thermal ALD of Ir on Ir(211) from Ir(MeCp)(chd), then H2O, doses: 10 Pa for 2 s then 100 Pa for 10 s, with 5 s purges, chd: 1,3-cyclohexadiene by a mean-field microkinetic model on RPBE//rev-vdW-DF2 (worse than guessing on published processes) (remark: this model missed its lab check; every site acts as a step edge in the model; the precursor already loosens a ligand as it lands; the model has no sink for the precursor's carbon, so any that stays limits growth; no growth of Ir, with solid C favoured; that may be false, as this functional puts deposition too far uphill) -> net per-cycle Ir growth at 100 °C 0.011 atoms/nm²